Computed values

We ran ωB97X-D3(BJ) on gaseous SbCl3(NMe3) (name: trichloro(trimethylamine)antimony) and found that its largest Cl-Sb-N angle is 172 degrees.